1. monoclinic Ge1 O7 Sc2 Si1 in #8: r2SCAN volume per atom 12.0 Å^3/atom
2. matlockite-type BaFI (100) surface in #129, 13.8 Å film: HSE06@PBE calculated minimum vertical band gap 4.583 eV
3. monoclinic Mo1 S3 Se1 W1 in #8, freestanding sheet, 2 layers: HSE06@PBE (remark: doubtful) E<sub>vac</sub> − E<sub>VBM</sub> 5.81 eV
4. rhombohedral N5 Sc4 Y1 in #166, neutral nitrogen self-interstitial, 30-atom cell, from the pure elements: vdW-DF2 (remark: doubtful: it includes the strain energy of another functional's geometry) ΔE<sub>f</sub> 4.13 eV
5. hexagonal C2 Ga1 V1 in #186: PBE B<sub>0</sub> 160 GPa
6. orthorhombic Mg1 O5 Ti1 Zr1 in #38: SevenNet-0 (machine-learned potential) G<sub>Hill</sub> 54.57 GPa, Hill Young's modulus E<sub>H</sub> 145.4 GPa, isotropic Poisson ratio (VRH) 0.333
7. sulvanite-type copper tantalum sulfide, copper-site cobalt, 1 in 12: PBEsol net spin magnetisation per cell 2 μB, maximum local spin moment 1.511 μB
8. MgZnO2, (11-20) film, about 8 Å thick ({110} on the underlying cubic axes): r2SCAN+rVV10 EA 3.49 eV
9. tetragonal hafnium dioxide: r2SCAN calculated max. energy gap near E<sub>F</sub> 5.231 eV, calculated HOMO-LUMO gap 5.231 eV; vs measured: HfO2 (monoclinic, P21/c): band gap 5.7 eV
10. tetragonal Fe1 Mn1 Se2 in #115: PBE mean density of states in a window of roughly ±0.2 eV centred on E<sub>F</sub> 0.630 states/eV per atom, mean Fermi velocity ⟨v<sub>F</sub>⟩ 3.118 10⁵ m/s, electron spin polarization in an energy window around E<sub>F</sub> 18.93 %, maximum local spin moment 2.040 μB
11. orthorhombic Li1 N3 Si2 (110) surface in #36, 13.8 Å film: revTPSS E<sub>vac</sub> − E<sub>VBM</sub> 5.45 eV
12. tetragonal dimanganese arsenide (001) surface, 12.6 Å film: r2SCAN vacuum work function 3.75 eV
13. ThCr2Si2-type BaPd<sub>2</sub>As<sub>2</sub> (100) surface, 6.7 Å film: PBEsol mean density of states in a window of roughly ±0.2 eV centred on E<sub>F</sub> 0.541 states/eV per atom
14. Al2 S1 Se1, aluminum-site cadmium (next to 1 Al and 3 S) in a sheet, 7.14% Cd: PBEsol (remark: doubtful) E<sub>vac</sub> − E<sub>VBM</sub> 5.91 eV
15. hexagonal N2 W1 Zr1 in #187, nitrogen-site arsenic (next to 3 W and 2 Zr), 1 in 16: PBEsol unit-cell parameter a 3.681 Å, lattice parameter c 4.467 Å, ⟨d<sub>NN</sub>⟩ (dopant site, 5-fold coordination) 2.437 Å, lattice volume change on a per-atom basis 4.282 %
16. monoclinic C6 Ge1 Si7 in #8: r2SCAN+rVV10 mean density of states in a window of roughly ±0.4 eV centred on E<sub>F</sub> 0.066 states/eV per atom
17. rhombohedral cobalt(III) fluoride (CoF<sub>3</sub>) in #167, (10-10) facet, 5.9 Å film: PBE (remark: not the ground state) EA 7.60 eV
18. gallia (Ga<sub>2</sub>O<sub>3</sub>), (0001) surface slab, about 9 Å thick, with Al for the outermost Ga: PBE E<sub>vac</sub> − E<sub>VBM</sub> 6.83 eV
19. WMoS2Se2 in P-6m2, Ta substituting for W, 1 in 4: vdW-DF-cx (remark: doubtful: it includes the strain energy of another functional's geometry) substitution energy -0.59 eV
20. 4H-SnS2 in P63mc, sheet, 2 layers: PBEsol+D3(BJ) EA 5.26 eV; vs measured: SnS2 (P-3m1): electron affinity 4.16 eV (single crystal, 300 K, slight surface contamination, possible band bending, XPS and IPES)
21. 1T-hafnium disulphide in #164: rev-vdW-DF2 hole effective mass m<sub>h</sub>* harmonically averaged over directions 0.645 m_e
22. trigonal germanium(IV) sulfide (GeS<sub>2</sub>) in #154, (0001) facet, 9.2 Å film: HSE06 calculated minimum vertical band gap 2.417 eV
23. Au2BrCl in I-4m2: PBE+D3(BJ) hole effective mass m<sub>h</sub>* harmonically averaged over directions 0.394 m_e, G<sub>Hill</sub> 3.05 GPa, Hill Young's modulus E<sub>H</sub> 8.70 GPa, highest zone-center phonon frequency of the computed cell 303.7 cm⁻¹, ΔH<sub>mix</sub> relative to AuCl (I41/amd) and AuBr (I41/amd) -0.049 meV atom⁻¹, isotropic Poisson ratio (VRH) 0.424
24. orthorhombic As1 In3 Sb2 (010) surface in #44, 13.8 Å film: r2SCAN EA 4.21 eV